trigonal Al<sub>5</sub>GaN<sub>6</sub> (P3m1) by DFT (PBEsol) → elastic Debye temperature 837.8 K
tetragonal ScInN<sub>2</sub> (P-4m2) by revPBE → elastic Debye temperature 395.9 K
CdHg5Te6 (C2) by DFT-LDA → elastic Debye temperature 148.4 K
rock-salt GeS (Fm-3m) by optB88-vdW → elastic Debye temperature 401.0 K
tetragonal ZrTiN<sub>2</sub> (P4/mmm) by r2SCAN meta-GGA → elastic Debye temperature 774.7 K
wurtzite InP (P63mc) by DFT (PBE) → elastic Debye temperature 288.0 K; vs experimental value: InP (F-43m): Debye temperature = 425 K
trigonal CdHgZnS<sub>3</sub> (P3m1) by DFT (PBE) → elastic Debye temperature 220.6 K
hexagonal BSb (P6<sub>3</sub>mc) by AM05 → elastic Debye temperature 470.9 K
orthorhombic InGa<sub>2</sub>As<sub>2</sub>Sb (Imm2) by DFT (PBEsol) → elastic Debye temperature 266.1 K
orthorhombic Th<sub>2</sub>ZnN<sub>3</sub> (Immm) by MACE-MPA-0 (machine-learned potential) → elastic Debye temperature 354.8 K
V (Im-3m) by DFT (PBEsol) → elastic Debye temperature 344.0 K; vs experimental value: Debye temperature = 390 K (bcc, mean value)
monoclinic Cu<sub>2</sub>STe (Cm) by MACE-MPA-0 (machine-learned potential) (remark: doubtful) → elastic Debye temperature 177.6 K
tetragonal TiNbC<sub>2</sub> (P4/mmm) by revPBE → elastic Debye temperature 846.5 K
rhombohedral Mg<sub>6</sub>SSe<sub>5</sub> (R3) by DFT (PBEsol) → elastic Debye temperature 249.8 K
hexagonal diamond Si (P6<sub>3</sub>/mmc) by SCC-DFTB (tight binding) → elastic Debye temperature 628.3 K; vs experimental value: Si (phase not stated): Debye temperature = 645 K (listed as high-temperature value)
trigonal HgZnS<sub>2</sub> (P3m1) by optB88-vdW → elastic Debye temperature 183.5 K